ZrNb3Al2C2 in P3m1, trigonal
functional: PBEsol
elastic stiffness coefficient c44: 131.7 GPa
Poisson's ratio (Voigt–Reuss–Hill average): 0.226
longitudinal wave speed c_L in a polycrystal: 7.203 km s⁻¹
polycrystalline transverse sound velocity: 4.286 km s⁻¹
θ_D from the mean sound velocity: 574.1 K

RbTaSe2 in P-6m2, hexagonal
functional: PET-OMat-S+D3(BJ) (machine-learned potential)
elastic stiffness coefficient c44: 41.22 GPa
Poisson's ratio (Voigt–Reuss–Hill average): 0.239
longitudinal wave speed c_L in a polycrystal: 4.004 km s⁻¹
polycrystalline transverse sound velocity: 2.345 km s⁻¹
θ_D from the mean sound velocity: 272.0 K

ordered BeSn0.5Si0.5P2 in I-4, tetragonal
functional: PET-OMat-S (machine-learned potential)
elastic stiffness coefficient c44: 72.03 GPa
Poisson's ratio (Voigt–Reuss–Hill average): 0.213
longitudinal wave speed c_L in a polycrystal: 6.981 km s⁻¹
polycrystalline transverse sound velocity: 4.215 km s⁻¹
θ_D from the mean sound velocity: 525.2 K

CdRhNiSn in F-43m, cubic
functional: HISS
elastic stiffness coefficient c44: 62.62 GPa
Poisson's ratio (Voigt–Reuss–Hill average): 0.435

ZnHg2SeTe2 in P3m1
functional: Stillinger-Weber (force field)
elastic stiffness coefficient c44: 14.91 GPa
Poisson's ratio (Voigt–Reuss–Hill average): 0.341
longitudinal wave speed c_L in a polycrystal: 3.103 km s⁻¹
polycrystalline transverse sound velocity: 1.525 km s⁻¹
θ_D from the mean sound velocity: 164.1 K

Mg6CdZnS8 in P4/mmm
functional: MACE-MPA-0 (machine-learned potential)
elastic stiffness coefficient c44: 45.37 GPa
Poisson's ratio (Voigt–Reuss–Hill average): 0.257
longitudinal wave speed c_L in a polycrystal: 6.216 km s⁻¹
polycrystalline transverse sound velocity: 3.557 km s⁻¹
θ_D from the mean sound velocity: 448.0 K

ScGa2Al2N5 in R3m
functional: SevenNet-l3i5 (machine-learned potential)
elastic stiffness coefficient c44: 36.80 GPa
Poisson's ratio (Voigt–Reuss–Hill average): 0.329
longitudinal wave speed c_L in a polycrystal: 7.798 km s⁻¹
polycrystalline transverse sound velocity: 3.935 km s⁻¹
θ_D from the mean sound velocity: 575.2 K

Pt8Cu in I4/mmm, tetragonal
functional: EAM (force field)
elastic stiffness coefficient c44: 91.52 GPa
Poisson's ratio (Voigt–Reuss–Hill average): 0.381
longitudinal wave speed c_L in a polycrystal: 4.276 km s⁻¹
polycrystalline transverse sound velocity: 1.875 km s⁻¹
θ_D from the mean sound velocity: 258.2 K